Calculated properties

KCs3Po2O6 [P-3m1] / r2SCAN+rVV10 / cell volume per atom: 24.8 Å3/atom
potassium copper plutonium chloride KCuPu2Cl8 [P-1] / r2SCAN+rVV10 / cell volume per atom: 27.0 Å3/atom